Q: What does PBEsol give for Ca2Cs4Cl4IBr3 in #38?
A: The computed smallest direct gap is 4.411 eV.

Task: estimate the PBEsol result for Ag2CuSn intermetallic in #123.
Answer: energy of formation 0.03 eV per atom

Q: What does BEEF-vdW give for Mn5Ni in Amm2?
A: The computed band gap is 0.00 eV.

Task: estimate the r2SCAN result for CS14 in #166 (+3% equibiaxial strain in (0001), other strain components zero) (remark: doubtful).
Answer: hole mass (harmonic mean over directions) 3.290 m_e

Task: estimate the mBEEF result for UAsSb in #129.
Answer: density of states within about 0.4 eV of the Fermi level 1.828 states/eV per atom and largest spin moment on one atom 2.077 μB

Q: What does PET-OMat-S (machine-learned potential) give for PtPd6Hg intermetallic in #123?
A: The elastic constant C44 is 58.19 GPa, the Poisson's ratio (Hill average) is 0.385, the longitudinal speed of sound in a polycrystal is 3.950 km/s, the transverse speed of sound in a polycrystal is 1.706 km/s and the elastic Debye temperature is 227.9 K.

Q: What does SCAN+rVV10 give for CaCoPdGe2 in I-4m2?
A: The density of states within about 0.2 eV of the Fermi level is 0.458 states/eV per atom, the spin polarisation near the Fermi level is 1.53 % and the largest spin moment on one atom is 1.417 μB.

Q: What does PET-OMAD-S+D3(BJ) (machine-learned potential) give for Sn2N2BrI in #25?
A: The lowest optical phonon at the zone centre (negative if imaginary) is 44.85 cm⁻¹.

Task: estimate the LDA result for In2Si (indium silicide) in #225.
Answer: mean Fermi velocity 8.997 10⁵ m/s

Q: What does HSE06 give for WRuCoAl in Pmmm?
A: The lowest optical phonon at the zone centre (negative if imaginary) is 135.6 cm⁻¹.

Task: estimate the r2SCAN result for PbBaNCl in #25 (at 6 gigapascals).
Answer: volume 24.0 Å³ per atom

Task: estimate the r2SCAN result for KInF3 in R-3.
Answer: volume 18.5 Å³ per atom

Q: What does PBEsol give for CrCu4 intermetallic in #87?
A: The volume is 11.8 Å³ per atom.

Task: estimate the OFR2 result for CrPt7 in Fm-3m.
Answer: volume 14.9 Å³ per atom

Task: estimate the OFR2 result for CsKRhF6 in P3m1 (+4.5% shear strain between [0001] and [1-100]).
Answer: net moment 0.11 μB per atom

Q: What does HSE06+D3 give for C10H7F2N3O in #2 (at 2 gigapascals)?
A: The computed band gap is 4.10 eV.